DFT results

Compound & Space group & Functional & Remark & Largest atomic moment [μB] & Magnetisation [T] & Size of the spin polarisation at Fermi level [%] & Lead of parallel spins over the best other order [meV per magnetic atom] \\
\hline
Ti$_{2}$Ni$_{3}$Zn & No. 164 & r²SCAN & the magnetic order is undecided & 0.17 & 0.00 & 0.00 & 0.0 \\